| crystal | symmetry | method | remark | mean high-frequency relative permittivity | orientationally averaged refractive index in the long-wavelength limit |
|---|---|---|---|---|---|
| B3AsPSb | Cm | GGA-PBEsol | doubtful | 10.55 | 3.248 |
| Na2HgSnSe3S | P1 | GGA-PBEsol | doubtful | 5.893 | 2.428 |
| ordered KNa0.5Li0.5S0.5Se0.5 | Pmm2 | r²SCAN | - | 3.459 | 1.860 |
| Pb7CdTe8 | Pmmm | GGA-PBEsol | doubtful | 29.98 | 5.475 |